compound	system	method	remark	result
α-cristobalite SiO2(101) with 4.9 single silanols per nm²	band of the C-C stretch of CH3 bonded to C (mixed with the rock of CH3 bonded to C; one mode per cell) at the reacting site before the step O-Ru(EtCp)* + N2H4 → O-Ru(NHNH2)* + EtCpH (earlier: Ru(EtCp)(dmpd) binds at O-H and loses dmpd as Hdmpd; dmpd = 2,4-dimethylpentadienyl), 1.6 nm² cell	r2SCAN+rVV10	-	mean bond distance of the stretching bonds 1.524 angstrom; longitudinal Cartesian force constant between the bonded atoms 18.4 eV/Å²; fraction of the band's vibrational character from the assigned motion 40 %
bare Ru(0001) surface	band of the C-O stretch of CO bonded to W (the higher in wavenumber of 2 such; one mode per cell) at the reacting site after the step W(CO)5* → W(CO)4* + CO* (earlier: W(CO)6 dissociates at its bond to CO), simulation cell of 1.0 nm²	PBEsol	the product may have lower forms	mean bond distance of the stretching bonds 1.152 angstrom
bare Mo(110) surface	band of the Al-O stretch of O bonded to Al, C and two Mo (mixed with the skeletal bend at O bonded to Al, C and two Mo; skeletal bend at Mo bonded to Al, 10 Mo and O; the higher in wavenumber of 2 such; one mode per cell) at the reacting site after the step AlMe2(OiPr) → AlMe(OiPr)* + Me*, simulation cell of 1.1 nm²	rev-vdW-DF2	the product may have lower forms	mean bond distance of the stretching bonds 1.896 angstrom
surface-hydroxylated α-Al2O3(0001) with bridge-bonded OH at an areal density of 15.3 nm⁻²	band of the C-C stretch of CH bonded to two C and Ru (mixed with the bend of CH bonded to two C and Ru; scissor of CH2 bonded to two C; one mode per cell) at the reacting site after the step Ru(chd)(CO)3 → Ru(chd)(CO)2* + CO (chd = 1,3-cyclohexadiene), simulation cell of 1.4 nm²	rev-vdW-DF2	the product may have lower forms	mean bond distance of the stretching bonds 1.420 angstrom
NH2/H-terminated Si(100)-(2×1) (one of each per dimer, all NH2 on the same side of the dimer row)	band of the antisymmetric N-H stretch of NH2 bonded to Hf and Si (one mode per cell) at the reacting site after the step N-H* + Hf(NEtMe)4 → N-Hf(NEtMe)3* + HNEtMe, simulation cell of 1.2 nm²	rev-vdW-DF2	the product may have lower forms	mean bond distance of the stretching bonds 1.031 angstrom
hydroxylated monoclinic HfO2(-111), with 2.3 terminal OH and 2.3 bridging OH per nm²	band of the antisymmetric Hf-O stretch of O bonded to three Hf (mixed with the antisymmetric Hf-O stretch of O bonded to two Hf; skeletal bend at Hf bonded to seven O; one mode per cell) at the reacting site after the step (O)2HfCl2* + H2O → (O)2HfCl(OH)* + HCl (earlier: HfCl4 binds at O-H and loses Cl as HCl, then the grafted group loses Cl as HCl to another O-H), 1.3 nm² cell	rev-vdW-DF2	the product may have lower forms	mean bond distance of the stretching bonds 1.961 angstrom
amorphous InGaZnO4 with 6.9 OH per nm²	band of the symmetric Si-O stretch of O bonded to Ga and Si (mixed with the Ga-O stretch of O bonded to Ga and Si; one mode per cell) at the reacting site after the step O-H* + O-SiH2(NHtBu)* → (O)2SiH2* + tBuNH2 (earlier: SiH2(NHtBu)2 binds at O-H and loses NHtBu as tBuNH2), 1.2 nm² cell	rev-vdW-DF2	one small patch, and a learned potential made the glass; the product may have lower forms	mean bond distance of the stretching bonds 1.643 angstrom